DFT results

Task: estimate the rev-vdW-DF2 result for CH3 adsorbed on Ru/Si-terminated CsCl-type RuSi(110) precovered with 16.5 Ru per nm² (A = 0.97 nm²) (remark: the program warned about an electronic state).
Answer: shortest C–Ru bond length between adsorbate and surface 2.10 Å, shortest H–Ru bond length between adsorbate and surface 1.90 Å and largest C-H bond length inside the adsorbate 1.17 Å